Calculated properties

[RPBE//r2SCAN+rVV10] otherwise hydrogen-terminated Si(110) surface, reaction GeH3SiH3(g) → GeH3* + SiH3* (dissociative adsorption) at two bonded surface atoms (bare Si and bare Si), A_cell = 1.25 nm² (remark: not checked against measurements): initial-state adsorption energy ΔE_ads (negative if energetically favourable) = 0.14 eV, reaction energy ΔE (separated reactants → product) = -1.50 eV
[HSE06-D3(BJ)//r2SCAN+rVV10] a-SiO2 surface, OH coverage 4.1 nm⁻², reaction O-Si(SiCl3)Cl2* + H2O → O-Si(SiCl3)Cl(OH)* + HCl (co-reactant's ligand exchange; following O-H* + Si2Cl6 → O-Si(SiCl3)Cl2* + HCl; the grafted Si is bonded to one O of the surface; SiCl3 = trichlorosilyl), in-plane supercell area 1.45 nm² (remark: not checked against measurements; one patch of a glass that a learned potential made): binding energy before reaction (negative if bound) = -0.48 eV, overall reaction energy, from separated reactants to separated products = -0.18 eV, reaction energy ΔE, separated reactants → adsorbed products (before desorption) = -0.47 eV, product desorption energy = 0.29 eV
[HSE06-D3(BJ)//r2SCAN+rVV10] bare monoclinic HfO2(001), etch step CH3F(g) → CH3 (on 1 O) + F (on 2 Hf) (CH3F breaking its C-F bond), 1.06 nm² cell (remark: not checked against measurements; the surface is metastable, as it has a lower form): initial-state adsorption energy E_ads (negative values indicate binding) = -0.78 eV, reaction energy relative to the separated reactants = -2.70 eV
[HSE06-D3(BJ)//r2SCAN+rVV10] F/NH-terminated a-Si3N4 (4.3 F/nm², 4.3 NH/nm²), etch step (*N)3SiF + H2O(g) → (*N)2SiF(OH) + *NH (H2O breaking the Si-N back bond), cleavage of the 1.80 Å bond of the Si initially coordinated by F at 1.58 Å and N at 1.73, 1.77 and 1.80 Å, cell area 1.16 nm² (remark: not checked against measurements; one patch of a glass that a learned potential made; one site of one small amorphous model; the surface is metastable, as it has a lower form): binding energy of the reactant to the surface (negative if bound) = -0.61 eV
[r2SCAN+rVV10] Si0.5Ge0.5(100)-(2×1) surface, each dimer atom capped by one H, etch step Cl2(g) → Cl (on a further Si) + Cl (on a further Si), with the surface's Ge-Si and Ge-Si parted (the first reaction of Cl2 near the Ge-Ge back bond of (*Ge)2(*SiH)GeH), 1.22 nm² slab cell (remark: not checked against measurements; one random arrangement of the alloy): initial-state adsorption energy E_ads (negative values indicate binding) = -0.30 eV
[HSE06-D3(BJ)//r2SCAN+rVV10 with a CCSD(T) cluster correction] Ge(100)-2×1 with the dangling bond of every dimer atom saturated by one H, etch step (*Ge)2(*GeH)GeH + HF(g) → (*Ge)2(*GeH)GeF + H2(g) (HF replacing H), A_cell = 1.28 nm² (remark: not checked against measurements): binding energy of the reactant to the surface (negative if bound) = -0.16 eV, energy of the separated products relative to the separated reactants = -0.22 eV, energy of the adsorbed products relative to the separated reactants = -0.28 eV, desorption energy of the gas-phase product = 0.07 eV